Computed values

According to DD-RSH-CAM, Sr$_2$CdO$_3$ in P$\bar{3}$m1, #164 has a calculated smallest valence-to-conduction band gap at the same k-point of 4.795 eV. At the DFT-PBEsol level, Al3P2Sb in I-4m2 shows a volume per atom of 23 Å3/atom. According to AM05, Na2SnH6 in Fm-3m (remark: doubtful: it includes the strain energy of another functional's geometry) has a formation energy of 0.1 eV/atom. At the DFT-PBEsol level, Sc$_2$RuCo in P4/mmm, #123 shows a Debye temperature derived from elastic moduli of 415.7 K. According to DFT-r2SCAN, MgCdZnO$_3$ in P3m1, #156 (10 GPa) has a volume per atom of 12 Å3/atom. At the DFT-HSE06 level, Ca$_2$Cd$_3$Se$_4$Te in Cm, #8 (+0.75% [100] uniaxial strain) shows a calculated smallest valence-to-conduction band gap at the same k-point of 1.963 eV, an E$_{strained}$ − E$_{unstrained}$ of 0.328 meV atom⁻¹ and a σ (uniaxial, tension positive) of 0.549 GPa. At the mTASK level, calcium tungstate in I4$_1$/a, #88 (+1.12% shear, axes [110] and [001]) shows a calculated smallest valence-to-conduction band gap at the same k-point of 5.524 eV. According to HSEsol, Si4Sn3Ge in P1 has a volume per atom of 25 Å3/atom. At the DFT-PBEsol level, Bi$_2$InTe$_3$SeCl in Cm, #8 (remark: doubtful) shows a hole effective mass (harmonic mean over directions) of 0.323 mₑ. According to DFT (LDA), TaW in P4/nmm has a density of states within about 0.2 eV of the Fermi energy of 0.569 states/eV per atom and a mean Fermi velocity ⟨v$_F$⟩ of 7.587 10⁵ m/s. At the PET-OMat-S (machine-learned potential) level, Zn$_3$MoN$_4$ in I$\bar{4}$2m, #121 shows a lowest zone-center optical phonon frequency (negative if imaginary) of 141.7 cm⁻¹. According to BEEF-vdW, Mo$_2$PtNi in Pmmm, #47 has a density of states within about 0.2 eV of the Fermi energy of 0.876 states/eV per atom and a mean Fermi velocity ⟨v$_F$⟩ of 3.492 10⁵ m/s.